DFT results

According to PET-MAD-S 1.6 (machine-learned potential), GeSi3TaTi3 (Pmm2, No. 25) (remark: without LO-TO splitting) has a top optical phonon of 399 cm⁻¹.

At the DFT-PBE level, rock-salt strontium sulphide (Fm-3m, No. 225) (remark: without LO-TO splitting) shows a top optical phonon of 173 cm⁻¹. Measurements on it find a zone-centre TO phonon of 185 cm⁻¹.